Computed values

With r²SCAN, we obtain for monoclinic Lu2Co3Si5 (C2/c) a V/N of 14.1 Å3/atom.

Calculations on monoclinic BiHgOBr2 (C2/m) with r²SCAN+rVV10 yield a V/N of 24.1 Å3/atom.

With r²SCAN, we obtain for monoclinic KInGe2O6 (C2/c) a V/N of 13.4 Å3/atom.

Calculations on LiSrAlF6 (F-43m) with GGA-PBE yield a V/N of 12.6 Å3/atom.